MS1 predicts that monoclinic InGaBP3 (010) (Cm) (9.1 Å film) has an ionization energy of 5.47 eV.

r2SCAN meta-GGA gives rhombohedral In3Al2P4Sb (11-20) (R3m) (4.1 Å film) an ionization energy of 5.70 eV.

DFT (PBEsol) predicts that orthorhombic Pb4SnSe2Te3 (010) (Imm2) (12.6 Å film) has an ionization energy of 4.37 eV.

DFT (PBEsol) predicts that rhombohedral InGa2BAs4 (11-20) (R3m) (7.8 Å film) has an ionization energy of 4.90 eV.